Computed values

PBE0-D3(BJ) gives the gas-phase reaction Ni(MeCp)2 + HF → Ni(MeCp)F + MeCpH (remark: not checked against measurements; the saddle lies below the separated products; the barrier from the reactants' complex may be much higher) a Δ‡H (one step, 298 K, from separated reactants) of 50.0 kJ/mol and an Eyring activation entropy of one step at 298 K and 1 bar, with separated reactants as reference of -134 J/(mol K).
PBE0-D3(BJ)//ωB97M-V gives the gas-phase reaction Mo(OtBu)4 → Mo(OH)(OtBu)3 + Me2C=CH2 (remark: not checked against measurements; the functionals disagree widely; a ground state's spin is unsure; the products need a change of spin) a one-step enthalpy of the transition state relative to the reactants at 298 K of 209.6 kJ/mol.
ωB97M(2)//PBE0-D3(BJ) predicts that the gas-phase reaction SiH3(SMe) → SiH2 + MeSH (remark: not checked against measurements; the saddle lies below the separated products) has a one-step enthalpy of the transition state relative to the reactants at 298 K of 257.1 kJ/mol.
RPBE//PBE0-D3(BJ) predicts that the gas-phase reaction Co(iPr-amd)2 → CoH(iPr-amd) + CH3CH(CH3)NC(CH3)NC(CH3)CH3 (iPr-amd: N,N'-diisopropylacetamidinate) (remark: the same calculation in ωB97M-V missed its lab check on main-group barriers; the saddle lies below the separated products) has an Eyring activation enthalpy at 298 K (single step) of 159.3 kJ/mol.
PW6B95-D3(BJ)//ωB97X-D3(BJ) gives the gas-phase reaction MoOCl4 + cyclo[OSiH2OSiH2OSiH2OSiH2] → MoO(OSiH2OSiH2OSiH2OSiH2Cl)Cl3 (second reactant: a molecular model of a siloxane ring of four Si; surface modeled: silica) (remark: not checked against measurements) a Δ‡H at 298 K (singlet PES, referenced to separated reactants) of 47.0 kJ/mol.
PW6B95-D3(BJ)//ωB97X-D3(BJ) predicts that the gas-phase protolysis BBr3 + CH3OH → BBr2OCH3 + HBr (remark: the same calculation in ωB97M-V missed its lab check on activation energies) has a Δ‡H at 298 K (singlet PES, referenced to separated reactants) of 10.7 kJ/mol.
PBE0-D3(BJ)//ωB97X-D3(BJ) gives the gas-phase protolysis WCl5 + HN(CH3)2 → W(N(CH3)2)Cl4 + HCl (remark: the same calculation in ωB97M-V missed its lab check on activation energies; strong spin-orbit coupling is left out) a H(TS) − H(separated reactants) at 298 K on the doublet (S = 1/2) surface of 8.9 kJ/mol.
PW6B95-D3(BJ)//ωB97X-D3(BJ) predicts that the gas-phase protolysis Pt(acac)2 + HCOOH → Pt(HCOO)(acac) + Hacac (Hacac: acetylacetone (enol), acac: acetylacetonate) (remark: the same calculation in ωB97M-V missed its lab check on activation energies; part of the path wasn't followed, so the barrier may be higher) has a Δ‡H at 298 K (singlet PES, referenced to separated reactants) of 44.5 kJ/mol.